1. hydrogenated amorphous silicon carbon nitride (SiCN:H) with 39 at.% H (model composition Si36N22C28H54), reaction Si-C + H2O → Si-OH + H-C of one molecule with one Si-C bond, one site picked for a low-lying TS, d(Si–C) = 1.92 Å, attacked Si bound to 2 N + 2 C, leaving C to 1 H + 3 Si, ∠Si–C–X = 93°, 102°, 146°: PBE0-D3(BJ) on r2SCAN+rVV10 geometries (remark: the glass is a bond-switching model) calculated gap of the cell at Γ (before the molecule comes) 5.49 eV, calculated gap of the cell at Γ (with the molecule beside it, before it reacts) 5.42 eV, calculated gap of the cell at Γ (at the transition state) 5.45 eV, calculated gap of the cell at Γ (in the product) 5.47 eV